## MoW₂GeSi₅ (No. 8), uniaxially strained by +3% along [001]
optB88-vdW results
calculated band gap: 0.00 eV

## Sn₃C₂Ge (No. 156)
r2SCAN results
mass density: 6.108 g/cm3
mean NN distance: 2.317 Å
unit cell dimension a: 3.603 Å
lattice parameter c: 21.90 Å
Sn-site bond distance averaged over the first neighbor shell: 2.349 Å

## CdMgS₂ (No. 156), uniaxially strained by -3% along [112̄0]
PBEsol results
atomic volume: 23.4 A^3/atom

## rocksalt BiSe
PBE+D3(BJ) results
mass density: 8.548 g/cm3
mean NN distance: 3.035 Å
unit cell dimension a: 6.071 Å
shortest interatomic distance involving Bi: 3.035 Å
measured: a = 5.99 Å (halite, 298 K); BiSe (P-3m1): density = 7.98 g/cm³

## Ti3Nb2C2N3 (Imm2)
MACE-MPA-0 (machine-learned potential) results
bulk modulus K: 280 GPa

## As2O3, sheet
PBE results
electron affinity (EA): 2.30 eV

## 2H-SiC (No. 186), (101̄0) plane strained biaxially by +1.2%
AM05 results
average electron effective mass: 0.36 m₀
measured: unstrained SiC (α, P63mc): electron mass = 0.6 m_e (averaged effective mass)

## Ba2ZrTiO6 (P4/mmm), at 4 GPa
CHGNet 0.3.0+D3(BJ) (machine-learned potential) results
atomic volume: 13.7 A^3/atom

## Al₆ZnPd (No. 47), uniaxially strained by -2% along [100]
PBEsol results
longest Pd bond length in the first coordination shell: 2.820 Å
mean lateral strain ε_lat: 0.766 %

## SnZnO₂ (No. 99), pressurized to 1 GPa
PBE+D3(BJ) results
unit cell dimension a: 3.861 Å
lattice parameter c: 4.296 Å
mass density: 5.604 g/cm3
mean NN distance: 2.066 Å
shortest O–X distance (X in the first shell): 2.014 Å
longest O bond length in the first coordination shell: 2.222 Å

## hexagonal TiBaO₃ (No. 194), uniaxially strained by -2% along [11̄00]
HSE06+D3(BJ)-ATM results
calculated band gap: 3.31 eV
measured: TiBaO3 (P4mm): band gap = 3.3 eV (n-type)

## SbNb₂AsO₁₀ (No. 6), (001) plane strained biaxially by +3.6%
BLYP results
calculated band gap: 0.00 eV

## Sn₂PbBaO₆ (No. 25), (100) biaxial strain, ε_∥ = +2%, ε_⊥ = 0
SevenNet-0 (machine-learned potential) results
strain energy: 10.18 meV per atom
avg. in-plane stress (+ = tension): 5.241 GPa

## MnCsI₃ (No. 194), (0001) plane strained biaxially by +2%
PBEsol results
net magnetization: 0.00 μB/atom

## LiZn₄PBi₂ (No. 123)
PET-OMat-S (machine-learned potential) results
remark: without LO-TO splitting
top zone-centre optical mode: 405 cm⁻¹

## Al₂CuCo (No. 26)
r2SCAN results
remark: doubtful: it includes the strain energy of another functional's geometry
formation enthalpy: -0.29 eV atom⁻¹